Simulation summary

At the LDA (VWN) level, CsCl-type CoGa shows a density of states N(E) averaged over approximately E<sub>F</sub> ± 0.2 eV of 0.643 states/eV per atom and an average Fermi velocity of 2.526 10⁵ m/s. According to PBE+D3, a (100)-oriented film of CaN<sub>2</sub> (about 9 Å thick, with Sr for the outermost Ca) has a density of states N(E) averaged over approximately E<sub>F</sub> ± 0.2 eV of 0.625 states/eV per atom. At the vdW-DF-cx level, trigonal In<sub>3</sub>Ag<sub>2</sub> (space group P-3m1) shows a density of states N(E) averaged over approximately E<sub>F</sub> ± 0.2 eV of 0.384 states/eV per atom. According to r²SCAN+rVV10, a sheet of Mo2SeTe3 (space group Pm) (2 layers) has a density of states N(E) averaged over approximately E<sub>F</sub> ± 0.2 eV of 0.280 states/eV per atom. According to MS2, trigonal HfSeTe (space group P3m1) has a density of states N(E) averaged over approximately E<sub>F</sub> ± 0.2 eV of 0.148 states/eV per atom. According to GGA-PBEsol, the (110) surface of cubic Mo<sub>2</sub>WTa (space group Fm-3m) (4.5 Å film) (remark: doubtful) has a density of states N(E) averaged over approximately E<sub>F</sub> ± 0.2 eV of 0.908 states/eV per atom. According to LDA+SOC, the (0001) surface of dhcp Pd (6.8 Å film) has a density of states N(E) averaged over approximately E<sub>F</sub> ± 0.2 eV of 2.289 states/eV per atom. According to GGA-PBE, trigonal WNb<sub>2</sub>CN<sub>2</sub> (space group P3m1) has a density of states N(E) averaged over approximately E<sub>F</sub> ± 0.2 eV of 0.187 states/eV per atom, a polycrystalline shear modulus in the Voigt-Reuss-Hill approximation of 220.6 GPa, a VRH-averaged elastic modulus E of 541.0 GPa, a second-order elastic constant C<sub>11</sub> of 589.1 GPa, a second-order elastic constant C<sub>12</sub> of 221.0 GPa and a second-order elastic constant C<sub>13</sub> of 143.6 GPa.